Simulation summary

interstitial O near the interface of SiO2 with the polar 4H-SiC faces, (0001) and (000-1), 2.0 Å into the amorphous SiO2 from interface 2, the C face, (000-1), of 4H-SiC against SiO2, bonded to 1 O + 1 Si at charge 0, bonded to 2 Si at charge -2 by HSE06 hybrid DFT (remark: one site in one model; its rebonding leaves an atom further out short of a bond; not converged with the cell's size; its depth differs with its charge; this method missed its lab check) => vertical transition level for charge -1 to -2 above the VBM of 4H-SiC 2.76 eV, reorganization energy in the final charge state, q = -1 → -2 0.55 eV, offset ΔQ of the potential energy minima in the configuration coordinate diagram, -1/-2 1.6 amu^½ Å